Simulation summary

An O atom (bonded to 2 Ga and 1 Zn; 2.44 Å from the defect) at interstitial H (charge +1; as a hydroxyl; nearest metals In at 2.6 Å, Ga at 2.6 Å, In at 3.0 Å, Ga at 3.0 Å and Zn at 3.5 Å) in reduced-density amorphous InGaZnO4 (ρ = 5.53 g cm⁻³) was studied in r²SCAN (remark: not checked against measurements; a learned potential made the glass; includes a lasting rearrangement of the glass; without the cell's charged background, about 0.2 eV higher per unit of positive charge; with the core hole its sign may differ), where its initial-state O 1s binding-energy shift (relative to its element's mean in the defect-free film) equals -0.54 eV and its initial-state O 1s binding-energy shift (relative to the same atom without the defect) equals -0.70 eV.